Computed values

Formula  Symmetry  Functional  Remark  Magnetic moment [μB/atom]
SnMgLi₅Sb  R3m  r2SCAN+rVV10  -  0.0
MgPdCuIn  F-43m  DFT (r2SCAN)  -  0.0
Al₂CuSi₂N₅  P2₁  DFT (r2SCAN)  -  0.0
Eu2Pt  Pa-3  DFT-PBE  -  4.7
PtCOCl₂  I4̄m2  r2SCAN+D4  -  0.0
Ta₅ZrB₄  Amm2  DFT-PBE  -  0.0
YFe8Si4  I4/mmm  DFT (r2SCAN)  -  1.5
SnPdTl₂Se₄  I4/mcm  DFT (r2SCAN)  -  0.0
Sn₂CaCl₆  Amm2  DFT (r2SCAN)  -  0.0
LaNdAsTe  P21/m  DFT-PBE  4f moments left out  0.0
WS₃  P2₁/m  r2SCAN+rVV10  -  0.0
CsB2F7  P1  DFT-PBE  -  0.0
InYBa₂S₅  Cmc2₁  r2SCAN+rVV10  -  0.0
SrCrSi2O6  P4/m  r2SCAN+U  -  0.0
SrIr2Be2  I4/mmm  DFT-PBE  -  0.0
TcRuI₆  R3  r2SCAN+rVV10  -  0.0
ZrHf₂O₆  P4₂/mnm  DFT-PBE  -  0.0
CdCsSb  P6̄m2  r2SCAN+rVV10  -  0.0
Pd2CuGa  I4/mmm  DFT (r2SCAN)  -  0.0
AuLaSi  P6̄m2  DFT (r2SCAN)  the magnetic order is undecided  0.1
NbSi₂N₄  R3m  DFT (r2SCAN)  -  0.0
MnClF  Pmn2₁  r2SCAN+U+rVV10  -  0.0
NiCo₃H₂  P3̄m1  r2SCAN+rVV10  -  1.0
NiY₃Si₃  Imm2  DFT (r2SCAN)  -  0.1
MnKS₂  C2/c  r2SCAN+rVV10  -  0.0
Rb2VRu3As4  P42/mcm  r2SCAN+rVV10  the magnetic order is undecided  0.0
BiAgO₂  P2₁/m  hybrid DFT (HSE06)  -  0.0
NbAlMg₂O₆  R3  DFT (r2SCAN)  -  0.0
Zr₅Hf₄N₉  I4/mmm  DFT (r2SCAN)  -  0.0
CrCuRb₂Cl₆  Fm3̄m  r2SCAN+U  -  0.0
Lu₂PbSe₄  P2/m  r2SCAN+rVV10  -  0.0
KLi2LaBi2  P-3m1  DFT (r2SCAN)  -  0.0